crystal & space group & case & experiment & functional & remark & result \\
\hline
BaSrCdSb2 & Cm & - & - & DFT-PBEsol & - & theoretical bandgap energy 0.56 eV \\
CuF3 & P6322 & -2% biaxial strain in the (10-10) plane & - & sX-LDA & - & theoretical bandgap energy 0.39 eV \\
Tl2SnZn2Te4 & C2/m & - & - & DFT (LDA) & doubtful: the gap is so narrow that the bands may be inverted & hole effective mass m_h* harmonically averaged over directions 0.274 m_0 \\
V5Pd & Cmmm & at 3 GPa & - & DFT-r2SCAN & - & largest Pd–ligand distance in the first coordination shell 2.985 angstrom; relative volume change -1.438 % \\
LiNbO3-type ZnGeO3 & R3c & +3.6% shear strain between [1-100] and [11-20] & - & DFT-PBEsol & - & strain-induced change in total energy 4.361 meV per atom; τ 4.054 GPa \\
Mg2Zn4S2TeSe3 & C2 & - & - & DFT (LDA) & - & volume per atom 23.2 Å^3/atom \\
Ir2TiAl4 & R-3m & - & - & PBEsol+DMFT & - & largest paramagnetic-state d-shell local moment at long times 0.110 μB; max. d-shell μ_inst 1.586 μB; quasiparticle mass enhancement factor m*/m_b 1.074 \\
wurtzite AlSb & P63mc & - & AlSb (zincblende, F-43m): density 4.22 g/cm³ & DFT-r2SCAN & - & density 4.191 g/cm³; mean nearest-neighbour distance 2.672 angstrom; length of lattice vector a 4.354 angstrom; cell length c 7.178 angstrom; minimum pair distance r_min around Al sites 2.672 angstrom \\